Calculated properties

crystal	functional	remark	result
amorphous Si-La-O (cation ratio Si:La = 75:25)	r²SCAN+rVV10	a learned potential made the glass	density 3.470 g/cm³; Young's modulus 66.9 GPa; mean coordination of the cations 4.67; mean bond length 1.943 Å; formation energy -3.18 eV/atom
amorphous Si-Al-Y-O (cation ratio Si:Al:Y = 63:30:7)	a learned potential	-	density 2.542 g/cm³; number density 70.57 atoms/nm³; mean coordination of the cations 4.214